Computed values

ordered Zn0.5Cd0.5CN2 in P2/m by r²SCAN -> energy of mixing from CdCN2 and ZnCN2 in the R-3m structure 19.04 meV/atom
ordered Zn0.75Cd0.25CN2 in R-3m by AM05 (remark: doubtful: it includes the strain energy of another functional's geometry) -> energy of mixing from CdCN2 and ZnCN2 in the R-3m structure 14.95 meV/atom